Ti3MoSi2 (Fmm2), uniaxial strain ∥ [010]: +2%, transverse dimensions constant / HSE06 / calculated bandgap energy 0.00 eV
MoNiAl (Imma) / r2SCAN / volume per atom 13.0 A^3/atom
NbW3O8 (R3m) / r2SCAN+D3(BJ) / DOS within ~0.4 eV of E_F 0.120 states/eV per atom / ω_max(Γ) of the simulation cell 741.5 cm-1
InGa3P3Bi (R3m) / TM (remark: doubtful: it includes the strain energy of another functional's geometry) / formation energy per atom -0.11 eV per atom
chromium diarsenide (CrAs2) (P-6m2) / r2SCAN (remark: without LO-TO splitting) / highest Γ-point phonon frequency 346 cm-1
BiGaO3 (Cm) / LDA (remark: doubtful: the cell is unstable against strain in DFT) / bulk modulus K 124 GPa
Ca2AgCd (Fm-3m), on the lattice of Ca2AgIn / PBEsol / DOS within ~0.2 eV of E_F 0.803 states/eV per atom / ⟨v_F⟩ 5.741 10⁵ m/s / Drude plasma energy ħω_p averaged over directions 5.831 eV / ρ × λ (directional average) 10.69 10⁻¹⁶ Ω m²
Ag3In2GaO6 (C2/m) / LAK (remark: doubtful: it includes the strain energy of another functional's geometry) / AgInO2–AgGaO2 mixing energy (R-3m endmembers as reference) 14.29 meV per atom
Ga3AlN3As (Pm), -2.4% biaxial strain in the (001) plane / SevenNet-0 (machine-learned potential) (remark: doubtful: it relaxed to a cell whose proportions differ from the given one's by over 8%; without LO-TO splitting) / highest Γ-point phonon frequency 686 cm-1
Rb2AgNbO4 (I-42m) / TM / calculated E_g^dir 1.981 eV
Fe2Ni3Ag (P4/mmm) / PBEsol / theoretical density 9.346 g/cm3 / mean NN distance 2.470 Å / lattice constant a 2.562 Å / unit-cell parameter c 10.71 Å / Ag-site bond length averaged over the 12 nearest neighbours 2.661 Å
Zn2Hg2SSe2Te (Pmm2) / r2SCAN / electron effective mass 0.05 mₑ
TaNiGa (P-62m) / PBEsol (remark: doubtful) / basal-plane ρ_e-ph at 300 K 322.3 μΩ·cm / phonon resistivity ρ_ph parallel to c at T = 300 K 158.8 μΩ·cm / electron-phonon coupling strength λ 0.702 / electronic MFP λ_e (T = 300 K) 2.360 nm
AuPN2 (I-42d) / PET-OMat-S (machine-learned potential) (remark: doubtful: the cell is unstable against strain in DFT) / second-order elastic constant C11 277.0 GPa / second-order elastic constant C12 134.8 GPa / second-order elastic constant C13 155.5 GPa / second-order elastic constant C33 271.8 GPa / second-order elastic constant C44 86.87 GPa
PbCdSnS3 (P3m1), +1.5% biaxial strain parallel to (0001) / PBEsol / strain energy 2.959 meV per atom / mean biaxial stress (tension positive) 1.361 GPa
Ba2ZnO3 (Immm) / PBEsol / formation energy per atom -1.96 eV per atom